First-principles data

Calculations on Mg2Cd3Te5 [I-4m2] with r2SCAN yield a Voigt–Reuss–Hill shear modulus of 13.90 GPa, a Young's modulus E in the Hill approximation of 37.32 GPa, a single-crystal elastic constant C11 of 62.44 GPa, a single-crystal elastic constant C12 of 22.99 GPa and a single-crystal elastic constant C13 of 33.76 GPa.

With PBEsol, we obtain for Ca2AsP3N8 [P1] a Voigt–Reuss–Hill shear modulus of 55.52 GPa, a Young's modulus E in the Hill approximation of 140.0 GPa, a maximum zone-centre vibrational frequency of the computational cell of 1179 cm-1, a ΔH_mix relative to CaP2N4 (Cc) and CaAs2N4 (Cc) of 8.759 meV/atom, a νH of 0.261 and a longitudinal wave velocity of the polycrystalline aggregate of 6.970 km/s.

Calculations on Cu3SbS4 [P-43m] with PET-OMAD-S (machine-learned potential) yield a Voigt–Reuss–Hill shear modulus of 21.16 GPa, a Young's modulus E in the Hill approximation of 58.12 GPa, a single-crystal elastic constant C11 of 93.35 GPa, a single-crystal elastic constant C12 of 68.17 GPa, a single-crystal elastic constant C44 of 29.95 GPa and a νH of 0.373.

Calculations on SrYAl3Ga [R3m] with SevenNet-l3i5 (machine-learned potential) yield a Voigt–Reuss–Hill shear modulus of 23.88 GPa, a Young's modulus E in the Hill approximation of 63.77 GPa, a maximum zone-centre vibrational frequency of the computational cell of 294.1 cm-1, a ΔH_mix relative to SrYAl4 (F-43m) and SrYGa4 (F-43m) of -11.11 meV/atom, a νH of 0.335 and a longitudinal wave velocity of the polycrystalline aggregate of 4.798 km/s.

With PBEsol, we obtain for NaZnSb [P-6m2] a Voigt–Reuss–Hill shear modulus of 11.59 GPa, a Young's modulus E in the Hill approximation of 30.85 GPa, a single-crystal elastic constant C11 of 104.6 GPa, a single-crystal elastic constant C12 of 40.97 GPa, a single-crystal elastic constant C13 of 2.88 GPa and a single-crystal elastic constant C33 of 32.06 GPa.

With PET-MAD-S 1.6 (machine-learned potential), we obtain for Mg2GeSiAs4 [I-42m] a Voigt–Reuss–Hill shear modulus of 29.16 GPa, a Young's modulus E in the Hill approximation of 74.83 GPa, a single-crystal elastic constant C11 of 77.41 GPa, a single-crystal elastic constant C12 of 49.59 GPa, a single-crystal elastic constant C13 of 40.29 GPa and a single-crystal elastic constant C33 of 103.6 GPa.

With PBEsol, we obtain for CdTiTeO6 [P312] a Voigt–Reuss–Hill shear modulus of 47.02 GPa, a Young's modulus E in the Hill approximation of 125.1 GPa, a single-crystal elastic constant C11 of 255.2 GPa, a single-crystal elastic constant C12 of 137.7 GPa and a single-crystal elastic constant C13 of 70.55 GPa.

Calculations on Sc2TiSnN [P4/mmm] with PET-OMat-S (machine-learned potential) yield a Voigt–Reuss–Hill shear modulus of 59.33 GPa, a Young's modulus E in the Hill approximation of 151.0 GPa, a single-crystal elastic constant C11 of 180.0 GPa, a single-crystal elastic constant C12 of 54.19 GPa, a single-crystal elastic constant C13 of 79.37 GPa and a single-crystal elastic constant C33 of 221.6 GPa.

With PBEsol, we obtain for CaSbN [P21/m] a Voigt–Reuss–Hill shear modulus of 28.28 GPa, a Young's modulus E in the Hill approximation of 73.02 GPa, a νH of 0.291, a longitudinal wave velocity of the polycrystalline aggregate of 4.457 km/s, a transverse acoustic velocity vT in polycrystalline form of 2.419 km/s and a Debye characteristic temperature from elastic data of 295.4 K.

Calculations on BaInBO3F2 [P63/m] with PET-MAD-S 1.6+D3(BJ) (machine-learned potential) yield a Voigt–Reuss–Hill shear modulus of 36.45 GPa, a Young's modulus E in the Hill approximation of 94.02 GPa, a single-crystal elastic constant C11 of 145.9 GPa, a single-crystal elastic constant C12 of 83.86 GPa, a single-crystal elastic constant C13 of 34.09 GPa and a single-crystal elastic constant C33 of 103.3 GPa.

Calculations on Rh7Sn [Fm-3m] with PBEsol yield a Voigt–Reuss–Hill shear modulus of 136.2 GPa, a Young's modulus E in the Hill approximation of 348.7 GPa, a single-crystal elastic constant C11 of 388.6 GPa, a single-crystal elastic constant C12 of 201.7 GPa, a single-crystal elastic constant C44 of 175.4 GPa and a νH of 0.280.

With PET-MAD-S 1.6 (machine-learned potential), we obtain for In2Al2P3Sb [R3m] a Voigt–Reuss–Hill shear modulus of 30.88 GPa, a Young's modulus E in the Hill approximation of 79.77 GPa, a single-crystal elastic constant C11 of 110.8 GPa, a single-crystal elastic constant C12 of 42.73 GPa, a single-crystal elastic constant C13 of 35.57 GPa and a single-crystal elastic constant C33 of 124.6 GPa.

With PBEsol, we obtain for CuAu-ordered CuInS2 [P-4m2] a Voigt–Reuss–Hill shear modulus of 26.38 GPa, a Young's modulus E in the Hill approximation of 70.97 GPa, a single-crystal elastic constant C11 of 124.2 GPa, a single-crystal elastic constant C12 of 41.62 GPa, a single-crystal elastic constant C13 of 64.94 GPa and a single-crystal elastic constant C33 of 96.64 GPa.

With MACE-MPA-0 (machine-learned potential), we obtain for RbLiSO4 [F-43m] a Voigt–Reuss–Hill shear modulus of 18.32 GPa, a Young's modulus E in the Hill approximation of 48.39 GPa, a single-crystal elastic constant C11 of 58.27 GPa, a single-crystal elastic constant C12 of 38.40 GPa, a single-crystal elastic constant C44 of 27.56 GPa and a νH of 0.321.

With PET-OMAD-S (machine-learned potential), we obtain for B3P2Sb [Imm2] a Voigt–Reuss–Hill shear modulus of 104.0 GPa, a Young's modulus E in the Hill approximation of 248.9 GPa, a νH of 0.197, a hardness (Vickers, empirical estimate) of 15.71 GPa, a longitudinal wave velocity of the polycrystalline aggregate of 7.832 km/s and a transverse acoustic velocity vT in polycrystalline form of 4.813 km/s.

With PET-OMat-S (machine-learned potential), we obtain for Mg2Pd3Sn [P-3m1] a Voigt–Reuss–Hill shear modulus of 30.55 GPa, a Young's modulus E in the Hill approximation of 83.36 GPa, a single-crystal elastic constant C11 of 161.6 GPa, a single-crystal elastic constant C12 of 75.45 GPa, a single-crystal elastic constant C13 of 66.94 GPa and a single-crystal elastic constant C33 of 180.0 GPa.